Computed values

| Crystal | Symmetry | Theory | Lowest optical phonon at the zone centre (negative if imaginary) [cm⁻¹] |
|---|---|---|---|
| Tl5AuO2Se | P4/mmm, No. 123 | MACE-MPA-0 (machine-learned potential) | -144.6 |